DFT results

rearranged model of OH-containing a-Al₂O₃ with HCl adsorbed at an areal density of 1.8 nm⁻², removal of one surface atom as H2O(g), 1.11 nm² cell / RPBE//r2SCAN+rVV10 (remark: not checked against measurements; a rebuilt layer, which a real surface needn't reach; an upper bound; one patch of a glass that a learned potential made) / removal energy (at the easiest site found, with any ligands taken from the surface) 0.39 eV
nickel monophosphide (NiP) (No. 61), r2SCAN structure, axes a < c < b / HSE06 + Boltzmann transport with a constant relaxation time (remark: the same calculation in r2SCAN missed its lab check on Hall coefficients for a constant mean free path; the mean Hall coefficient's sign depends on the scattering that is assumed) / ordinary weak-field Hall coefficient at 295 K (negative if electron-like) (field along a) 6.79 ×10⁻¹⁰ m³/C / ordinary weak-field Hall coefficient at 295 K (negative if electron-like) (field along b) -1.79 ×10⁻¹⁰ m³/C / ordinary weak-field Hall coefficient at 295 K (negative if electron-like) (field along c) -12.0 ×10⁻¹⁰ m³/C / ordinary weak-field Hall coefficient at 295 K (negative if electron-like) (averaged over directions) -2.35 ×10⁻¹⁰ m³/C